Calculated properties

Q: What does DFT-PBEsol give for the (110) surface of NaAlSe2 (I-42d) (7.0 Å film)?
A: The calculated band gap is 2.53 eV.

Task: estimate the PET-OMat-S (machine-learned potential) result for Ge7C (Pmm2, #25).
Answer: Hill shear modulus 49.53 GPa, E_Hill 119.9 GPa, Poisson's ratio (Voigt–Reuss–Hill average) 0.210 and Vickers hardness H_V from an empirical formula 7.478 GPa

Task: estimate the DFT-PBEsol result for In6Se3S5 (R3m, #160).
Answer: electronic density of states near the Fermi level (within about 0.4 eV) 0.322 states/eV per atom

Task: estimate the r2SCAN+SOC result for Ta8V(100) surface (I4/mmm, #139) (slab thickness = 9.7 Å).
Answer: electronic density of states near the Fermi level (within about 0.2 eV) 0.866 states/eV per atom

Task: estimate the DFT-r2SCAN result for BaTiP2 (P4/nmm, #129).
Answer: mean atomic volume 25.6 Å^3/atom

Task: estimate the r2SCAN+SOC result for a Sb-for-S substitution (site 4 of 4) in Hg2ZnS2Se (Cm, #8) (1 out of 12) (remark: doubtful: it includes the strain energy of another functional's geometry).
Answer: substitution energy E_sub 2.14 eV

Task: estimate the DFT-HSE06 result for BaRh6Si4 (P-6m2).
Answer: electronic density of states near the Fermi level (within about 0.4 eV) 0.255 states/eV per atom, Hill shear modulus 85.32 GPa, E_Hill 223.2 GPa, single-crystal elastic constant C11 296.9 GPa, single-crystal elastic constant C12 116.0 GPa and single-crystal elastic constant C13 158.9 GPa

Q: What does r2SCAN+rVV10 give for a neutral Mn-on-W antisite in WCrMn4 (F-43m) (24-atom cell) (remark: doubtful)?
A: The electronic density of states near the Fermi level (within about 0.4 eV) is 1.093 states/eV per atom, the spin polarization near E_F is 14.09 %, the M_tot per cell is 1.596 Bohr magnetons and the maximum local spin moment is 3.477 Bohr magnetons.

Q: What does DFT-HSE06 give for CoGa2Al6(001) surface (Immm, #71) (slab thickness = 18.7 Å)?
A: The electronic density of states near the Fermi level (within about 0.2 eV) is 0.288 states/eV per atom.

Q: What does SCAN+rVV10 give for the (001) surface of Mg2Pd4Sn3 (C2/m) (9.1 Å film)?
A: The electronic density of states near the Fermi level (within about 0.2 eV) is 0.650 states/eV per atom.

Q: What does mBEEF give for HfZr2N3 (P-6m2, #187)?
A: The electronic density of states near the Fermi level (within about 0.4 eV) is 0.237 states/eV per atom.

Task: estimate the DFT-r2SCAN result for an Ag-for-Zn substitution in hexagonal ZnTiO3 (1 out of 8).
Answer: substitution energy E_sub 3.98 eV

Task: estimate the DFT-r2SCAN result for a neutral Si monovacancy (6-fold site) in Nb10Si7 (P-31m, #162) (calculated in a cell of 34 atoms).
Answer: mean radial displacement of the defect's first coordination shell (positive outward) -0.111 Å and greatest distance moved by any host atom 0.114 Å

Q: What does HSE12s give for Na2PtTe2(100) surface (Cmc21, #36) (slab thickness = 7.8 Å)?
A: The E_vac − E_CBM is 3.32 eV.

Experiment gives Tl3AsSe3 (R3m) a band gap of 1.3 eV.
Task: estimate the HSE06@PBE result for Tl3AsSe3 (R3m, #160).
Answer: calculated largest energy gap near the Fermi level 1.202 eV and calculated energy separation between the highest filled and lowest empty states 1.202 eV

Q: What does DFT-PBEsol give for a (001) surface slab of Sr2Sn (~10 Å thick, outermost Sr replaced by Ba)?
A: The average nearest-neighbor distance ⟨d_NN⟩ is 3.316 Å, the z_max − z_min of the atomic positions is 8.821 Å and the first-neighbor distance from a substitutional site to the film's host atoms is 3.360 Å.

Task: estimate the DFT-HSE06 result for Zn5In2Te8 (I-4m2, #119).
Answer: calculated band gap 1.49 eV

Task: estimate the DFT-r2SCAN result for Ta2NbMo3Co15Pt3 (P1).
Answer: magnetization M 0.49 μ_B/atom

Task: estimate the MACE-MPA-0 (machine-learned potential) result for EuCdSn(10-10) surface (P63mc, #186) (slab thickness = 8.5 Å).
Answer: surface formation energy 0.83 J m⁻²

Task: estimate the DFT-r2SCAN result for a Pd-for-Pt substitution (9-fold site) in HfPt2NiSi4 (Pm, #6) (1 out of 8).
Answer: substitution energy E_sub 0.41 eV

Task: estimate the DFT-HSE06 result for Nb2Ge (I4/mcm, #140).
Answer: electronic density of states near the Fermi level (within about 0.4 eV) 0.531 states/eV per atom

Q: What does r2SCAN+rVV10 give for an Au-for-Co substitution in B2 CoSi (1 out of 16)?
A: The substitution energy E_sub is 4.02 eV.

Q: What does DD-r2SCANH give for neutral interstitial He in TeBr4 (C2/c, #15) (calculated in a cell of 30 atoms)?
A: The calculated largest energy gap near the Fermi level is 3.602 eV and the calculated energy separation between the highest filled and lowest empty states is 3.602 eV.

Q: What does DFT (LDA) give for the (001) surface of Rb2TiBr4I2 (C2/m) (12.4 Å film)?
A: The E_vac − E_CBM is 4.85 eV.